Simulation summary

At the LAK on r2SCAN geometries level, a Ga atom (bonded to 4 O at 1.81 to 1.88 Å) (the 4th highest in coupling of 4 such) in amorphous GaZnO_x (Ga/Zn = 5/1) (pristine, quenched model 6) (remark: such values missed their lab check; a learned potential made the glass) shows a C_Q (e²qQ/h) of ⁷¹Ga of -12.4 MHz.